Computed values

| Compound | System | Theory | Remark | Result |
|---|---|---|---|---|
| Al(CH3)2* dissociation into Al(CH3)* and CH3* on Mo(321) | - | optB88-vdW//rev-vdW-DF2 | the same calculation in rev-vdW-DF2 missed its lab check | E_a from the adsorbed reactant 0.03 eV |
| 1,2,4-triazole adsorbed on bare Ru(0001) | molecularly adsorbed at 0.99 per nm² | rev-vdW-DF2 | the same calculation in r2SCAN+rVV10 missed its lab check | adsorption energy, negative when adsorption is favourable -1.33 eV |
| amorphous SiO2 surface carrying 4.1 × 10¹⁴ OH/cm² | band of the O-H stretch of hydrogen-bonded OH bonded to Si (one mode per cell) at the reacting site after the step O-H* + O-SiMe2(NMe2)* → (O)2SiMe2* + HNMe2 (earlier: SiMe2(NMe2)2 binds at O-H and loses NMe2 as HNMe2), cell area 1.5 nm² | r²SCAN+rVV10 | such values missed their lab check in r2SCAN+rVV10; one small patch, and a learned potential made the glass; the product may have lower forms; rough for a hydrogen-bonded group | anharmonic wavenumber ν̃_anh (Morse approximation) 3333 cm^-1 |
| bare monoclinic-phase ZrO2 (-111) substrate | Si atom (in C3H9Si; bonded to 3 C, and to O of the surface) of reacted SiHMe3 (split into C3H9Si (on O) and H (on Zr)), adsorbate coverage of 0.75 per nm² | r²SCAN ΔSCF on r²SCAN+rVV10 geometries | its lab check passed, but had no case like this; other products may be lower | Si 2p3/2 XPS binding energy referred to the vacuum level of the surface before adsorption and calibrated to a single measured peak 105.99 eV |
| MoOCl4 adsorbed on bare α-MoO3(010) | coverage 0.77 per nm², intact | HSE06-D3//r²SCAN+rVV10 | not checked against measurements | adsorption energy, negative when adsorption is favourable -0.84 eV |
| an O vacancy in amorphous Ga-Zn oxide (Ga:Zn = 5:1) | 174-atom sample no. 4, Fermi level at the conduction band minimum, against ½O2 | HSE06 (relaxed in HSE06) | a learned potential made the glass; not checked against measurements | formation energy of the energetically most favourable site, charge +2 3.99 eV; formation energy of the energetically most favourable site, charge 0 2.55 eV |
| amorphous ZrSiO4 | one He atom, at one cell's bottleneck, in a ring of 3 Zr, 4 Si and 7 O atoms, centred 1.59 Å from the nearest atom of the undisturbed glass, closest contact He to O 2.08 Å | r²SCAN+rVV10 | a learned potential made the glass | site-to-site jump distance across the barrier 4.6 Å; maximum net displacement of a glass atom in the jump over the barrier 0.1 Å; E_m of that single hop from its higher-energy site (coarser settings) 0.64 eV; migration energy E_m for that individual jump from its deeper side, computed with coarser settings 0.95 eV |
| zincblende GaAs | vacancy–nitrogen complex (V_As–N_As), charge 0, spin 1/2, about C1 symmetry, nucleus: Ga with 1 N at 2.07 Å and 2 As at 2.56 Å, with the most spin | r²SCAN on HSE06 geometries | this charge is never the stable one | net spin within the atom's Voronoi cell 0.398 electrons |